Calculations on Ag2 F6 Ga1 Na1 (P2_1/c) with r²SCAN yield an EFG tensor eigenvalue Vzz for Ga of -0.35 ×10²¹ V/m², an asymmetry parameter η of the Ga EFG tensor of 0.73, a magnitude of CQ(Ga) of 1.44 MHz and a Ga NQR frequency ν_NQR (highest line) of 0.783 MHz.

Calculations on Ir1 Ni6 Rh1 (P-6m2) with r²SCAN yield an EFG tensor eigenvalue Vzz for Rh of 0.92 ×10²¹ V/m² and an asymmetry parameter η of the Rh EFG tensor of 0.00.

Calculations on B4 Rh4 Y1 (P4_2/nmc) with r²SCAN yield an EFG tensor eigenvalue Vzz for Y of -6.31 ×10²¹ V/m², an asymmetry parameter η of the Y EFG tensor of 0.00, an EFG tensor eigenvalue Vzz for Rh of -2.97 ×10²¹ V/m², an asymmetry parameter η of the Rh EFG tensor of 0.55, an EFG tensor eigenvalue Vzz for B of -0.42 ×10²¹ V/m² and an asymmetry parameter η of the B EFG tensor of 0.51.

Calculations on C6H14N8O2 (C2/c) with r2SCAN+rVV10 yield an EFG tensor eigenvalue Vzz for O of -13.3 ×10²¹ V/m², an asymmetry parameter η of the O EFG tensor of 0.74, a magnitude of CQ(O) of 8.26 MHz and an O NQR frequency ν_NQR (highest line) of 2.28 MHz.

Calculations on C12H17BrO2 (P-1) with r2SCAN+rVV10 yield an EFG tensor eigenvalue Vzz for Br of 72.9 ×10²¹ V/m², an asymmetry parameter η of the Br EFG tensor of 0.04, a magnitude of CQ(Br) of 544 MHz and a Br NQR frequency ν_NQR (highest line) of 272 MHz.

Calculations on Co2 La2 Te1 (P6_3/mmc) with r²SCAN yield an EFG tensor eigenvalue Vzz for La of -9.35 ×10²¹ V/m², an asymmetry parameter η of the La EFG tensor of 0.00, a magnitude of CQ(La) of 46.6 MHz, a La NQR frequency ν_NQR (highest line) of 9.98 MHz, an EFG tensor eigenvalue Vzz for Co of 2.71 ×10²¹ V/m² and an asymmetry parameter η of the Co EFG tensor of 0.00.

Calculations on Y2TiInN (P4/mmm) with r²SCAN yield an EFG tensor eigenvalue Vzz for Y of -8.91 ×10²¹ V/m², an asymmetry parameter η of the Y EFG tensor of 0.36, an EFG tensor eigenvalue Vzz for Ti of -10.8 ×10²¹ V/m², an asymmetry parameter η of the Ti EFG tensor of 0.00, a magnitude of CQ(Ti) of 64.2 MHz and a Ti NQR frequency ν_NQR (highest line) of 13.8 MHz.

Calculations on Ge2 La1 Nb1 Ti1 (I-4m2) with r²SCAN yield an EFG tensor eigenvalue Vzz for La of -8.44 ×10²¹ V/m², an asymmetry parameter η of the La EFG tensor of 0.00, a magnitude of CQ(La) of 42.0 MHz, a La NQR frequency ν_NQR (highest line) of 9.01 MHz, an EFG tensor eigenvalue Vzz for Ti of 1.96 ×10²¹ V/m² and an asymmetry parameter η of the Ti EFG tensor of 0.24.